Calculations on MnF₄ in I4₁md, tetragonal (reaction: cathode_Li) with the RPA on a reaction (on r²SCAN's orbitals) yield an average discharge voltage to a 1.5 V cutoff vs. Li metal (RPA) of 3.47 V.
Calculations on FeTaO4 in I41md with the RPA on a reaction (on r²SCAN's orbitals, with some energies from r²SCAN+U) (remark: from its rivals) yield an average discharge voltage to a 1.5 V cutoff vs. Li metal (RPA) of 2.27 V.
With the RPA on a reaction (on r²SCAN's orbitals, with some energies from r²SCAN+U), we obtain for BeMnF6 in Cc (reaction: cathode_Li) (remark: from its rivals and with the correction of another form of a product) an average discharge voltage to a 1.5 V cutoff vs. Li metal (RPA) of 3.52 V.
Calculations on PbBeF6 in P-1 (reaction: cathode_Li) with the RPA on a reaction (on r²SCAN's orbitals, with some energies from r²SCAN) (remark: from its rivals and with the correction of another form of a product) yield an average discharge voltage to a 1.5 V cutoff vs. Li metal (RPA) of 4.05 V.
With the RPA on a reaction (on r²SCAN's orbitals, with some energies from r²SCAN), we obtain for SnPO3Cl3 in P-1 (reaction: cathode_Li) (remark: from its rivals) an average discharge voltage to a 1.5 V cutoff vs. Li metal (RPA) of 2.84 V.
Calculations on Ni3(PO4)2 in R-3m (reaction: cathode_Li) with the RPA on a reaction (on r²SCAN's orbitals, with some energies from r²SCAN+U) (remark: from its rivals) yield an average discharge voltage to a 1.5 V cutoff vs. Li metal (RPA) of 2.94 V.
Calculations on Ba2SnF8 in C2/m with the RPA on a reaction (on r²SCAN's orbitals, with some energies from r²SCAN) (remark: from its rivals) yield an average discharge voltage to a 1.5 V cutoff vs. Li metal (RPA) of 2.86 V.
Calculations on MnAlF₇ in C2, monoclinic (reaction: cathode_Li) with the RPA on a reaction (on r²SCAN's orbitals, with some energies from r²SCAN+U) (remark: from its rivals and with the correction of another form of a product) yield an average discharge voltage to a 1.5 V cutoff vs. Li metal (RPA) of 3.55 V.
Calculations on AlSnF₇ in Cmcm, orthorhombic with the RPA on a reaction (on r²SCAN's orbitals, with some energies from r²SCAN) (remark: from its rivals and with the correction of another form of a product) yield an average discharge voltage to a 1.5 V cutoff vs. Li metal (RPA) of 3.23 V.